First-principles data

* wurtzite ZnO in P63mc, Pb on Zn's site, neutral: DFT-PBEsol on-site force constant of Pb along the softest direction 11.6 eV/Å², intermediate principal value of the onsite force-constant tensor Φ<sub>ii</sub> of the lead atom 11.8 eV/Å², largest eigenvalue of the on-site force-constant matrix of Pb 11.8 eV/Å²